DFT results

When a (1 0 0)-oriented surface of La7Bi3N2 in Cmmm (7.7 Å thick film) is calculated with r²SCAN+D4+SOC, the E_surf is 0.78 J/m2.
When the (10-11) surface of CoPt2Cu2 in R-3m (9.2 Å film) is calculated with GGA-PBEsol, the E_surf is 2.12 J/m2.
We ran WC on a (1 0 0)-oriented surface of AgIn4 in I4/m (3.4 Å thick film) (remark: doubtful: it includes the strain energy of another functional's geometry) and found that its E_surf is 0.60 J/m2.
We ran GGA-PBEsol on the (001) surface of Tl2ReCl2Br4 in C2/m (11.8 Å film) (remark: not the ground state) and found that its E_surf is 0.07 J/m2.
When a (10-10)-oriented surface of PtNi2Al3 in P-3m1 (3.6 Å thick film) is calculated with GGA-PBEsol, the E_surf is 2.07 J/m2.
When a (0 1 0)-oriented surface of ZrTi2WN2 in Amm2 (13.8 Å thick film) is calculated with r²SCAN, the E_surf is 1.96 J/m2.
When the (11-20) surface of In2Al2PAs3 in P3m1 (8.2 Å film) is calculated with PET-OMAD-S (machine-learned potential), the E_surf is 0.55 J/m2.
We ran HSE on a (0 1 0)-oriented surface of FeCoPt2 in Cm (4.0 Å thick film) (remark: doubtful: it includes the strain energy of another functional's geometry) and found that its E_surf is 1.91 J/m2.
We ran LDA (VWN) on a (0 0 1)-oriented surface of CaPdIn2 in Cmcm (7.7 Å thick film) (remark: doubtful: it includes the strain energy of another functional's geometry) and found that its E_surf is 1.21 J/m2.
When a (0 1 0)-oriented surface of TiMo3 in Immm (8.8 Å thick film) is calculated with EAM (force field), the E_surf is 1.95 J/m2.
When a (0 1 0)-oriented surface of Ag2ZnF5 in Cmcm (10.8 Å thick film) is calculated with SOGGA (remark: doubtful: it includes the strain energy of another functional's geometry), the E_surf is 0.15 J/m2.
When a (0 0 1)-oriented surface of Te in Pm-3m (16.2 Å thick film) is calculated with DFT-LDA, the E_surf is 0.29 J/m2.
When a (11-20)-oriented surface of FrLuS2 in R-3m (6.0 Å thick film) is calculated with GGA-PBEsol, the E_surf is 0.63 J/m2.
When a (10-11)-oriented surface of Zr3O2 in R-3c (6.9 Å thick film) is calculated with GGA-PBEsol, the E_surf is 1.86 J/m2.
We ran HISS on a (0 1 0)-oriented surface of Au2Ag6Sb in Immm (13.0 Å thick film) (remark: doubtful: it includes the strain energy of another functional's geometry) and found that its E_surf is 0.87 J/m2.
We ran GGA-PBEsol on a (0 0 1)-oriented surface of wilkmanite (Ni3Se4) (15.8 Å thick film) and found that its E_surf is 1.04 J/m2.
We ran MACE-MPA-0 (machine-learned potential) on a (0 0 1)-oriented surface of TiPdSi in Pnma (3.7 Å thick film) and found that its E_surf is 1.92 J/m2.
We ran r²SCAN on the (11-20) surface of V4ZnAlC2 in P-6m2 (7.2 Å film) and found that its E_surf is 2.89 J/m2.
When the (001) surface of Pt6Cu5As in Immm (17.6 Å film) is calculated with HSE (remark: doubtful: it includes the strain energy of another functional's geometry), the E_surf is 1.88 J/m2.
We ran HSE12 on a (1 0 0)-oriented surface of TaNb2Si2 in P4/mbm (13.4 Å thick film) (remark: doubtful: it includes the strain energy of another functional's geometry) and found that its E_surf is 2.74 J/m2.
We ran r²SCAN+SOC on a (3 1 1)-oriented surface of L12 Pt3Ag (4.8 Å thick film) and found that its E_surf is 1.74 J/m2.
When a (0 1 0)-oriented surface of CaNb2O6 in C2/m (3.8 Å thick film) is calculated with r²SCAN, the E_surf is 0.83 J/m2.
We ran GGA-PBEsol on a (1 0 0)-oriented surface of MgCd2S2Se in Imm2 (10.4 Å thick film) and found that its E_surf is 0.46 J/m2.
We ran DFT-LDA on a (1 1 0)-oriented surface of Fe2AlSi in P4/mmm (7.9 Å thick film) (remark: doubtful: it includes the strain energy of another functional's geometry) and found that its E_surf is 2.87 J/m2.